RbBaBr3 [R3c] / r2SCAN+rVV10 / mean atomic volume: 44 Å³/atom
Ca2MnIr3 [R-3m] / r²SCAN / mean atomic volume: 18 Å³/atom